r2SCAN+rVV10 predicts that the reaction Zr-O + NH3 → Zr-NH2 + H-O of one molecule with one Zr-O bond in ZrO2 (amorphous) (at one 2.18 Å bond picked for a low product, with the attacked Zr bonded to 6 O, and the leaving O to 4 Zr at angles of 100°, 103° and 106° to the bond, in the product) (remark: a learned potential made the glass; other bonds change too; the attacked bond doesn't fully break) has a QTAIM charge of the attacked Zr center of 2.65 e, a leaving O Bader charge of -1.38 e, a Bader charge on the N atom of the molecule of -1.44 e and a QTAIM charge of the transferred H atom of 0.66 e.
rev-vdW-DF2 gives a single tantalum atom substituted into the iridium lattice 2.2 Å beneath the (111) face a vertical offset of Ta above the highest atoms of the clean substrate of -2.11 Å, an off-center displacement of Ta of 0.08 Å, a closest tantalum–iridium contact distance of 2.66 Å, a Bader charge of the tantalum atom of 1.62 e and a maximum host-atom displacement of 0.05 Å.
r2SCAN+rVV10 gives a slab model of the orthorhombic Pca21 HfO2 (011) surface (free-standing, 6 cation layers) (polar along c, F⁻ addition (positive face) paired with O-to-F exchange (negative face), 1 of each per cell, in-plane area 37 Å²) (remark: the same calculation in HSE06 missed its lab check; the k-mesh can miss a band edge) an ionisation energy I from bulk E_v at the surface with positive bound charge of 8.69 eV and an ionisation potential from the bulk valence band maximum at the negatively polarised face of 6.72 eV.
r2SCAN predicts that a Ga atom (bonded to 4 O; 3.97 Å from the defect) at interstitial H (charge +1; as a hydroxyl; nearest metals Ga at 2.5 Å, Ga at 2.5 Å, Ga at 2.7 Å, Ga at 2.7 Å and Ga at 2.8 Å) in amorphous 1:4:1 indium-gallium-zinc oxide (remark: not checked against measurements; a learned potential made the glass; without the cell's charged background, about 0.2 eV higher per unit of positive charge; with the core hole its sign may differ) has a Ga 1s binding energy shift without final-state effects, relative to the Ga average in the defect-free film of -0.04 eV and a defect-induced initial-state shift in the Ga 1s binding energy of the same atom of 0.10 eV.